| formula | space group | functional | formation energy per atom [eV/atom] |
|---|---|---|---|
| LaSi6 | P4/nbm, no. 125 | MACE-MPA-0 (machine-learned potential) | -0.03 |